First-principles data

Q: What does DFT-PBEsol give for CdGeO4Zn (Pmma) (cell parameters taken from CdZnSnO4)?
A: The computed min. direct gap is 0.199 eV.

Task: estimate the PBE0 result for GaIn2LuO6 (R3).
Answer: computed min. direct gap 4.264 eV

Task: estimate the DFT-PBE result for CdS2Zn (P3m1).
Answer: computed min. direct gap 1.304 eV

Task: estimate the r2SCAN0 result for In3BN4 (Cmc21).
Answer: computed min. direct gap 2.052 eV

Task: estimate the PBE0 result for Hg2ZnTe3 (I-4m2).
Answer: computed min. direct gap 0.936 eV

When In2O3 (bixbyite, Ia-3) is measured, the band gap is 2.9 eV (direct).
Task: estimate the optB88-vdW result for In2O3 (Pnma) (remark: doubtful: the gap is so narrow that the bands may be crossed or inverted).
Answer: computed min. direct gap 0.145 eV

Q: What does HSE06@PBE give for C2HfSi (R3m) (strained +2.25% in shear between [11-20] and [1-100])?
A: The computed min. direct gap is 2.114 eV.

Q: What does revPBE give for Ga3AlP2As2 (Amm2)?
A: The computed min. direct gap is 0.958 eV.